[CHGNet 0.3.0 (machine-learned potential)] ordered NiSi₀.₂₅Ge₀.₇₅ (Pm, No. 6), (010) biaxial strain, ε = +2.4%: energy relative to the unstrained cell = 3.532 meV/atom, mean in-plane stress, positive in tension = 1.706 GPa
[PET-OMat-S (machine-learned potential)] LiSc2Ga2 (P4/mbm), -2.4% biaxial strain in the (100) plane: energy relative to the unstrained cell = 6.992 meV/atom, mean in-plane stress, positive in tension = -2.359 GPa
[r²SCAN] CdGa₂S₄ (Fd3̄m, No. 227), [001] axis strained by +2.4%, remaining dimensions unchanged: energy relative to the unstrained cell = 3.062 meV/atom, uniaxial stress, positive in tension = 2.171 GPa
[PET-OMat-S (machine-learned potential)] ordered Sc₀.₈In₀.₂N (C2/m, No. 12), +2% axial strain in the [100] direction: energy relative to the unstrained cell = 4.887 meV/atom, uniaxial stress, positive in tension = 6.619 GPa